First-principles data

PBEsol + Kubo-Greenwood gives W randomly substituted for Si in W₅Si₃ (space group I4/mcm) (Si-site fraction 17%, overall site fraction 6.2/100, no phonons, direction-averaged) (remark: not checked against measurements; spin-orbit coupling, which is left out, would probably raise it) a ρ_0 of 120 uOhm cm and a ratio of residual resistivity ρ_0 to defect content of 19 μΩ cm per % of sites.